Simulation summary

PET-MAD-S 1.6 (machine-learned potential) run on PdAg3 in P-6m2, (11-20) surface, 5.6 Å film finished: specific surface energy = 1.25 J m-2
DFT-PBE run on Pt2CuAl6(10-10) surface in #164, film thickness 3.6 Å finished: specific surface energy = 1.47 J m-2